Task: estimate the r²SCAN+rVV10 result for the actinium nickel iodide Ac₂Ni₂I in P6̄m2, hexagonal.
Answer: perceptual lightness L* 72, CIELAB red-green coordinate a* 0.00, CIELAB b* (+ yellow, − blue) 2 and chroma (C*_ab) 2

Task: estimate the r2SCAN meta-GGA result for Rh₂SrGeP in I4mm, tetragonal.
Answer: perceptual lightness L* 74, CIELAB red-green coordinate a* 1, CIELAB b* (+ yellow, − blue) 7 and chroma (C*_ab) 7

Q: What does r2SCAN meta-GGA give for intermetallic CuAu₃In in Pmmn, orthorhombic?
A: The perceptual lightness L* is 83, the CIELAB red-green coordinate a* is 9, the CIELAB b* (+ yellow, − blue) is 5 and the chroma (C*_ab) is 10.

Task: estimate the r2SCAN meta-GGA result for ordered Mg₀.₅Zn₁.₅Pd in C2/c, monoclinic.
Answer: perceptual lightness L* 82, CIELAB red-green coordinate a* 5, CIELAB b* (+ yellow, − blue) 11 and chroma (C*_ab) 12

Task: estimate the r2SCAN meta-GGA result for intermetallic Ta₂Nb₃Ru in Cmmm, orthorhombic.
Answer: perceptual lightness L* 83, CIELAB red-green coordinate a* 0.00, CIELAB b* (+ yellow, − blue) 3 and chroma (C*_ab) 3

Q: What does r²SCAN+rVV10 give for the sodium tin chloride Na₃Sn₄Cl₁₂ in Im3̄, cubic?
A: The perceptual lightness L* is 41, the CIELAB red-green coordinate a* is 0.00, the CIELAB b* (+ yellow, − blue) is -10 and the chroma (C*_ab) is 10.

Task: estimate the r2SCAN meta-GGA result for intermetallic MgNbMn₄ in F4̄3m, cubic.
Answer: perceptual lightness L* 83, CIELAB red-green coordinate a* 1, CIELAB b* (+ yellow, − blue) 4 and chroma (C*_ab) 4

Q: What does r2SCAN meta-GGA give for Ta₆YC₃S₆ in C2/m, monoclinic?
A: The perceptual lightness L* is 64, the CIELAB red-green coordinate a* is 2, the CIELAB b* (+ yellow, − blue) is 1 and the chroma (C*_ab) is 2.